Calculated properties

crystal, system, method, remark, result
amorphous ZrO2, "reaction Zr-O + NH3 → Zr-NH2 + H-O of one molecule with one Zr-O bond, at one 2.05 Å bond picked as typical, with the attacked Zr bonded to 7 O, and the leaving O to 3 Zr at angles of 98° and 140° to the bond", rev-vdW-DF2 on r²SCAN+rVV10 geometries, the same calculation in r2SCAN+rVV10 missed its lab check on reaction energies; a learned potential made the glass; other bonds change too; the search is unsure in glasses with a metal; the attacked bond doesn't fully break; includes a lasting rearrangement of the glass, reaction energy relative to the gas-phase molecule and the pristine glass (negative = exothermic) 2.01 eV
reaction Ti(cyclo[CCHCHCHCH])(CH3)2(Cp)* → Ti(CH3)2(Cp)* + cyclo[CCHCHCHCH]* on Si-terminated C54-TiSi2(111), -, RPBE//rev-vdW-DF2, this method puts whole depositions too far uphill; the surface itself rearranges, reaction energy at infinite separation of the adsorbed species 0.60 eV
the reaction CH3F* → CH3* + F* on Al/Ir-terminated IrAl(110), -, optB88-vdW//rev-vdW-DF2, not checked against measurements, reaction energy at infinite separation of the adsorbed species -1.10 eV
α-cristobalite SiO2(101) with 4.9 single silanols per nm², "etch step (*O)3Hf(OH) + HF(g) + H2O(g) → (*O)3HfF + H2O(g) + H2O(g) (HF replacing OH, with H2O as the proton's relay; Hf in place of the reacting Si atom), 1.63 nm² cell", r²SCAN+rVV10, not checked against measurements, ΔE_rxn with reactants and products at infinite separation -0.48 eV; reaction energy from separated reactants to adsorbed products -1.62 eV; desorption energy E_des of both gas-phase products 1.14 eV
amorphous HfAl2O5 network, "reaction Al-O + HF → Al-F + H-O of one molecule with one Al-O bond, attack at the Al of one AlO6 unit, 1.84 Å bond taken as typical, leaving O shared by 3 Al at 98° and 105° to this bond", r²SCAN+rVV10, this method missed its lab check on reaction energies; a learned potential made the glass; other bonds change too; the search is unsure in glasses with a metal; the molecule splits at another bond first; the attacked bond doesn't fully break, reaction energy relative to the gas-phase molecule and the pristine glass (negative = exothermic) -0.32 eV
elementary step HI* + O* → OH* + I* on Mo3Si(110) with Si termination, -, optB88-vdW//rev-vdW-DF2, not checked against measurements, reaction energy at infinite separation of the adsorbed species -1.02 eV
c-[C(CH(CH3)2)CH(O)CHC(CH2)CHCH]* + O* → c-[C(C(CH3)2)CH(O)CHC(CH2)CHCH]* + OH* on Ru(0001), -, rev-vdW-DF2, not checked against measurements, reaction energy at infinite separation of the adsorbed species 0.69 eV
"loss of one I atom from adsorbed SiI3 to the surface, forming SiI2* and I*, on Si-terminated TaSi2(10-12)", -, optB88-vdW//rev-vdW-DF2, not checked against measurements; the surface itself rearranges, reaction energy at infinite separation of the adsorbed species -0.41 eV
elementary step Rh(C2H4)* + * → Rh* + C2H4* on Rh(111), -, RPBE//rev-vdW-DF2, this method puts whole depositions too far uphill, reaction energy at infinite separation of the adsorbed species 0.61 eV
amorphous HfO2 with 6.7 OH per nm², "reaction EtSH → SEt* + H* (by S-H scission; EtSH = ethanethiol), 1.19 nm² cell", r²SCAN+rVV10, not checked against measurements; one patch of a glass that a learned potential made; other bonds change too, "energy of the adsorbed products relative to the separated reactants, with surface annealing -0.90 eV"
"TiN(111), with a full layer of O in the places of the next N, and H on one O in three", "reaction OH* + BuSH → SBu* + H2O (BuSH = butanethiol), 0.93 nm² cell", RPBE//r²SCAN+rVV10, not checked against measurements, reaction energy between isolated reactants and isolated products 0.94 eV
"Ir–H bond cleavage in adsorbed IrH on Ir(111), leaving Ir* and H*", -, RPBE//rev-vdW-DF2, this method puts whole depositions too far uphill, reaction energy at infinite separation of the adsorbed species 0.11 eV
H-terminated Si(001)-(2×1), "reaction H* + H* → H2(g) (recombinative desorption) at neighbouring atoms of two dimers in one row (Si-H and Ge-H), surface supercell of 2.36 nm²", r²SCAN+rVV10, not checked against measurements, "reaction energy to the separated products 2.01 eV; ΔE_rxn (adsorbed products, before desorption) 1.97 eV; desorption energy of the gas-phase product 0.05 eV"
RhCl(PF3)* → RhCl* + PF3* on Al/Rh-terminated RhAl(110), -, RPBE//rev-vdW-DF2, this method puts whole depositions too far uphill, reaction energy at infinite separation of the adsorbed species 0.27 eV
amorphous CaMgSi2O6 network, "reaction Mg-O + H2O → Mg-OH + H-O of one molecule with one Mg-O bond, lowest-lying among such bonds considered", r²SCAN+rVV10, this method missed its lab check on reaction energies; a learned potential made the glass; the search is unsure in glasses with a metal; the attacked bond doesn't fully break; includes a lasting rearrangement of the glass, reaction energy relative to the gas-phase molecule and the pristine glass (negative = exothermic) -1.21 eV
the reaction C2* → 2 C* on Si-terminated CoSi2(111), -, RPBE//rev-vdW-DF2, not checked against measurements; the surface itself rearranges, reaction energy at infinite separation of the adsorbed species 1.79 eV
bare (110) face of molybdenum, "reaction [C2H5O]* + HfCl4 → Cl* + [C2H5O]HfCl3 at a full inhibitor layer of ethanol (bound by EtOH → C2H5O* + ½ H2; 5.9 per nm²), less one molecule per cell,, supercell area of 1.54 nm²", r²SCAN+rVV10, not checked against measurements; the reference layer relaxed to a lower form, reaction energy from the separated reactants to the adsorbed products -1.35 eV; reaction energy between isolated reactants and isolated products 0.07 eV
surface reaction CH3NC(CH2)NCH3* → CH3NC(CH2)NCH2* + H* on the Si-terminated MnP-type RhSi(011) surface (axes b < a < c), -, rev-vdW-DF2, not checked against measurements, reaction energy at infinite separation of the adsorbed species 0.46 eV
elementary step CoH(PF3)4* + H* → Co(PF3)4* + H2* on Al/Co-terminated CoAl(110), -, RPBE//rev-vdW-DF2, this method puts whole depositions too far uphill, reaction energy at infinite separation of the adsorbed species 0.97 eV
NH3* dissociation to NH2* + H* over Si-terminated TiSi(210) (lattice constants b < c < a), -, optB88-vdW//rev-vdW-DF2, not checked against measurements, reaction energy at infinite separation of the adsorbed species 0.24 eV
Al(C2H5)3F* ⟶ Al(C2H5)3* + F* at the Al-terminated (110) facet of γ-phase TiAl, -, r²SCAN+rVV10//rev-vdW-DF2, this method puts whole depositions too far uphill; the slab's lower magnetic state isn't used, reaction energy at infinite separation of the adsorbed species 0.25 eV
"AlN(0001), with NH2 on three in four of the top Al atoms and NH3 on the rest", "reaction NH2* + EtOH → OEt* + NH3 (EtOH = ethanol), 1.00 nm² cell", rev-vdW-DF2//r²SCAN+rVV10, not checked against measurements; the gaseous product is hardly bound there; the polar slab has an unscreened field, reaction energy from the separated reactants to the adsorbed products 2.42 eV
Ru(CO)5_ads → Ru(CO)4_ads + CO_ads step on the Ru/Si-terminated surface of CsCl-type RuSi(110), -, r²SCAN+rVV10//rev-vdW-DF2, this method puts whole depositions too far uphill, reaction energy at infinite separation of the adsorbed species -1.78 eV
bare Cu(111), "reaction [C2F3O2]* + HfCl4 → Cl* + [C2F3O2]HfCl3* at a full inhibitor layer of CF3COOH (bound by CF3COOH → C2O2F3* + ½ H2; 6.1 per nm²), less one molecule per cell,, 1.48 nm² cell", rev-vdW-DF2//r²SCAN+rVV10, not checked against measurements, reaction energy from the separated reactants to the adsorbed products -0.88 eV
"loss of one H atom from adsorbed CH3CH2CH to the surface, forming CH3CH2C* and H*, on Al-terminated Al3Ta(110)", -, r²SCAN+rVV10//rev-vdW-DF2, not checked against measurements, reaction energy at infinite separation of the adsorbed species 0.60 eV
CHCCH* → CHC* + CH* on W(110), -, r²SCAN+rVV10//rev-vdW-DF2, not checked against measurements, reaction energy at infinite separation of the adsorbed species -1.38 eV
reaction Ti(N(CH3)2)2Cl* + AlH(CH3)2Cl* → TiH(N(CH3)2)2Cl* + Al(CH3)2Cl* on Al-terminated Al3Ti(110), -, rev-vdW-DF2, this method puts whole depositions too far uphill; an adsorbate has partly split, reaction energy at infinite separation of the adsorbed species -0.10 eV
CNH2* → CNH* + H* on Co(0001), -, rev-vdW-DF2, not checked against measurements, reaction energy at infinite separation of the adsorbed species 0.19 eV
otherwise clean pseudomorphic Si0.75Ge0.25(001)-2×1 on Si (−1.0% in-plane strain), "reaction Cl* + H* → HCl(g) (recombinative desorption) at neighbouring atoms of two dimers in one row (Ge-Cl and Ge-H), surface supercell of 2.36 nm²", RPBE//r²SCAN+rVV10, not checked against measurements; one random arrangement of the alloy, "reaction energy to the separated products 1.10 eV; ΔE_rxn (adsorbed products, before desorption) 1.03 eV; desorption energy of the gas-phase product 0.07 eV"
reaction Ru(dmbd)(CO)2* → Ru(dmbd)(CO)* + CO* on Al-terminated RuAl(100), "dmbd: 2,3-dimethylbutadiene", r²SCAN+rVV10//rev-vdW-DF2, this method puts whole depositions too far uphill, reaction energy at infinite separation of the adsorbed species -0.13 eV
scission of surface-bound COH into surface-bound OH and a carbon adatom on the Si termination of Mo5Si3(110), -, r²SCAN+rVV10//rev-vdW-DF2, not checked against measurements, reaction energy at infinite separation of the adsorbed species -0.37 eV
a-TiO2 with a surface OH coverage of 4.1 per nm², "reaction HfCp2Cl2 → Hf(C5H5)2Cl* + Cl* (HfCp2Cl2 = dichlorobis(cyclopentadienyl)hafnium), supercell area of 1.46 nm²", r²SCAN+rVV10, not checked against measurements; one patch of a glass that a learned potential made, "energy of the adsorbed products relative to the separated reactants, with surface annealing -1.46 eV"